TASK predicts that H_i near the Si3N4/GaN interfaces (polar faces of GaN) (2.3 Å into the GaN from interface 1, the Ga face, (0001), of GaN against Si3N4, bonded to 1 N at charge +1, bonded to 2 Ga at charge -1) (remark: one site in one model; shallow levels aren't counted) has a stable charge with the Fermi level at the VBM of GaN of 1 e and a stable charge with the Fermi level at the CBM of GaN of -1 e.

HISS predicts that O_i near the SiO2/GaN interfaces (polar faces of GaN) (3.0 Å into the GaN from interface 1, the Ga face, (0001), of GaN against SiO2, bonded to 4 Ga at charge +2, bonded to 3 Ga + 1 N at charge 0) (remark: one site in one model; shallow levels aren't counted; includes a wider rearrangement of the stack; the defect moves or rebonds away from this site) has a stable charge with the Fermi level at the VBM of GaN of 2 e and a stable charge with the Fermi level at the CBM of GaN of 0.00 e.

HISS predicts that O-vacancy defect near the interface between Al2SiO5 and GaN(0001) (2.6 Å into the amorphous Al2SiO5 from interface 1, the Ga face, (0001), of GaN against Al2SiO5, at a site bonded to 2 Si) (remark: one site in one model; shallow levels aren't counted; a nearby site is lower; a lower state of another sort isn't counted; includes a wider rearrangement of the stack; a lower structure may be missing) has a stable charge with the Fermi level at the VBM of GaN of 2 e and a stable charge with the Fermi level at the CBM of GaN of 0.00 e.

hybrid DFT (HSE06) predicts that an interface-adjacent O interstitial in the HfO2/GaN(0001) heterostructure (3.3 Å into the GaN from interface 1, the Ga face, (0001), of GaN against HfO2, bonded to 4 Ga at charge +2, bonded to 2 Ga + 1 N at charge 0) (remark: one site in one model; shallow levels aren't counted; includes a wider rearrangement of the stack; the defect moves or rebonds away from this site) has a stable charge with the Fermi level at the VBM of GaN of 2 e and a stable charge with the Fermi level at the CBM of GaN of 0.00 e.